Calculated properties

| Compound | System | Functional | Remark | 0 K thermochemical limit for the reaction [eV] |
|---|---|---|---|---|
| the gas-phase dissociative ionization e⁻ + Al(NMe2)2 → Al(NMe2) + NMe2⁺ (rearranged) + 2 e⁻ | - | r2SCAN-D4//ωB97X-D3(BJ) | not checked against measurements | 8.05 |
| the gas-phase ion-pair formation e⁻ + RhCp(NCMe) → Rh(NCMe)⁺ (rearranged) + Cp⁻ + e⁻ | NCMe: acetonitrile | r2SCAN-D4//ωB97X-D3(BJ) | not checked against measurements | 8.40 |
| gas-phase ion-pair formation e⁻ + PdCpH → PdH⁺ + Cp⁻ + e⁻ | - | r2SCAN-D4//ωB97X-D3(BJ) | not checked against measurements | 9.28 |
| the gas-phase ion-pair formation e⁻ + Hf(NiPr2)(OMe)3 → Hf(OMe)3⁻ + NiPr2⁺ (rearranged) + e⁻ | - | r2SCAN-D4//ωB97X-D3(BJ) | not checked against measurements | 8.22 |
| the gas-phase dissociative ionization e⁻ + Y(NEtMe)2(OH) → Y(NEtMe)(OH)⁺ (rearranged) + NEtMe + 2 e⁻ | - | B2GP-PLYP-D3(BJ)//ωB97X-D3(BJ) | not checked against measurements | 8.71 |
| the gas-phase dissociative ionization e⁻ + Mn(SiH3)(CO)4 → Mn(SiH3)(CO)3 + CO⁺ + 2 e⁻ | - | r2SCAN-D4//ωB97X-D3(BJ) | not checked against measurements; the double hybrid and the other functionals disagree; a ground state's spin is unsure | 15.83 |
| the gas-phase ion-pair formation e⁻ + Ti(NHMe)(NMe2)3 → Ti(NMe2)3⁺ + NHMe⁻ + e⁻ | - | r2SCAN-D4//ωB97X-D3(BJ) | not checked against measurements | 8.68 |
| gas-phase dissociative electron attachment e⁻ + Hf(NMe2)3(OAc) → Hf(NMe2)3⁻ + OAc | - | B2GP-PLYP-D3(BJ)//ωB97X-D3(BJ) | not checked against measurements | 5.74 |
| gas-phase dissociative ionization e⁻ + RhCp(vtms)(CO) → RhCp(CO)⁺ + SiMe3(vinyl) + 2 e⁻ | vtms: vinyltrimethylsilane | ωB97M-V//ωB97X-D3(BJ) | not checked against measurements | 8.71 |
| gas-phase ion-pair formation e⁻ + BCpMe2 → BMe2⁺ + Cp⁻ + e⁻ | - | r2SCAN-D4//ωB97X-D3(BJ) | not checked against measurements | 7.79 |
| gas-phase dissociative ionization e⁻ + WCl5(NEt2) → WCl5 + NEt2⁺ (rearranged) + 2 e⁻ | - | PBE0-D3(BJ)//ωB97X-D3(BJ) | not checked against measurements | 7.25 |
| gas-phase dipolar dissociation PH₂(NiPr₂) + e⁻ → PH₂⁻ + NiPr₂⁺ (rearranged) + e⁻ | - | CCSD(T)//ωB97X-D3(BJ) | not checked against measurements | 6.18 |
| gas-phase dissociative ionization e⁻ + Mg(EtCp)F → MgF⁺ + EtCp + 2 e⁻ | - | r2SCAN-D4//ωB97X-D3(BJ) | not checked against measurements | 11.17 |
| gas-phase dissociative ionization e⁻ + PdCp2 → PdCp + Cp⁺ + 2 e⁻ | - | PBE0-D3(BJ)//ωB97X-D3(BJ) | not checked against measurements; a ground state's spin is unsure; a structure keeps a stray imaginary mode | 10.73 |
| the gas-phase dissociative ionization e⁻ + NiCl2(NHMe2) → NiCl(NHMe2) + Cl⁺ + 2 e⁻ | - | CCSD(T)//ωB97X-D3(BJ) | not checked against measurements | 16.22 |
| SiCl3(N(SiMe3)2) + e⁻ → SiCl3 + [N(SiMe3)2]⁺ (rearranged) + 2 e⁻, gas phase | hmds: bis(trimethylsilyl)amido | PBE0-D3(BJ)//ωB97X-D3(BJ) | not checked against measurements | 10.26 |
| the gas-phase ion-pair formation e⁻ + Ta(NtBu)(NMe2)3 → Ta(NtBu)(NMe2)2⁻ + NMe2⁺ (rearranged) + e⁻ | - | PBE0-D3(BJ)//ωB97X-D3(BJ) | not checked against measurements | 9.33 |
| gas-phase ion-pair formation e⁻ + Ti(OMe)3(OSiMe3) → Ti(OMe)2(OSiMe3)⁺ + OCH3⁻ + e⁻ | - | r2SCAN-D4//ωB97X-D3(BJ) | not checked against measurements | 9.06 |
| the gas-phase dissociative electron attachment e⁻ + Co(CO)(NO)(py) → Co(CO)(NO)⁻ + pyridine | py: pyridine | ωB97M-V//ωB97X-D3(BJ) | not checked against measurements; spin-contaminated | -0.24 |
| the gas-phase dissociative electron attachment e⁻ + Se(NHMe)(NEtMe) → Se(NHMe)⁻ + NEtMe | - | PBE0-D3(BJ)//ωB97X-D3(BJ) | not checked against measurements | 0.48 |
| gas-phase dissociative ionization e⁻ + Pt(CO)3(PMe3) → Pt(CO)3⁺ + PMe3 + 2 e⁻ | - | r2SCAN-D4//ωB97X-D3(BJ) | not checked against measurements | 10.08 |
| the gas-phase ion-pair formation e⁻ + NbF5(NHMe2) → NbF5⁻ + HNMe2⁺ + e⁻ | - | PBE0-D3(BJ)//ωB97X-D3(BJ) | not checked against measurements | 7.54 |
| gas-phase dissociative electron attachment e⁻ + YCl3(NMe3) → YCl3⁻ + NMe3 | - | ωB97M-V//ωB97X-D3(BJ) | not checked against measurements | 0.29 |
| the gas-phase dissociative electron attachment e⁻ + WCl5(NHtBu) → WCl4(NHtBu) + Cl⁻ | - | PBE0-D3(BJ)//ωB97X-D3(BJ) | not checked against measurements | -1.51 |
| gas-phase dissociative ionization e⁻ + Zr(NMe2)3(OSiH3) → Zr(NMe2)2(OSiH3) + NMe2⁺ (rearranged) + 2 e⁻ | - | r2SCAN-D4//ωB97X-D3(BJ) | not checked against measurements | 9.54 |
| dissociative electron attachment to gas-phase WCl₅(NiPr₂) producing WCl₅⁻ and NiPr₂ | - | r2SCAN-D4//ωB97X-D3(BJ) | not checked against measurements | -1.21 |
| the gas-phase dissociative ionization e⁻ + Ti(OMe)4(SMe2) → Ti(OMe)3(SMe2) + OCH3⁺ (rearranged) + 2 e⁻ | - | PBE0-D3(BJ)//ωB97X-D3(BJ) | not checked against measurements | 11.11 |
| dissociative electron ionisation of an isolated AsCl₂(NiPr₂) molecule into AsCl₂⁺, neutral NiPr₂ and 2 outgoing electrons | - | ωB97M-V//ωB97X-D3(BJ) | not checked against measurements | 11.15 |
| gas-phase dissociative ionization e⁻ + TeMe(NHtBu) → Te(NHtBu) + CH3⁺ + 2 e⁻ | - | r2SCAN-D4//ωB97X-D3(BJ) | not checked against measurements | 12.07 |
| gas-phase dissociative ionization e⁻ + GaMe3(thf) → GaMe2(thf) + CH3⁺ + 2 e⁻ | thf: tetrahydrofuran | ωB97M-V//ωB97X-D3(BJ) | not checked against measurements | 13.14 |
| gas-phase dissociative ionization e⁻ + GaCl(NMe2)2 → GaCl(NMe2) + NMe2⁺ (rearranged) + 2 e⁻ | - | ωB97M-V//ωB97X-D3(BJ) | not checked against measurements | 8.86 |
| the gas-phase dissociative ionization e⁻ + Zr(NMe2)3(SMe) → Zr(NMe2)3⁺ + SMe + 2 e⁻ | - | PBE0-D3(BJ)//ωB97X-D3(BJ) | not checked against measurements | 8.92 |